DFT results

crystal	theory	remark	work of separation [J m⁻²]
Σ13(510)[001] symmetric tilt GB in fcc Cu	PBEsol	not checked against measurements	2.92
Σ7 (21-30)[0001] symmetric tilt grain boundary in hcp Zr	r²SCAN	not checked against measurements; r2SCAN puts another bulk phase lower; a lower structure may exist; the work of separation may be too high; may not be converged; may depend on the cell's size	3.18
(11-27)[1-100] symmetric tilt grain boundary in hcp Ru	r²SCAN	not checked against measurements	4.55
(3 3 10)[1-10] STGB in C11b MoSi2	r²SCAN	not checked against measurements	3.31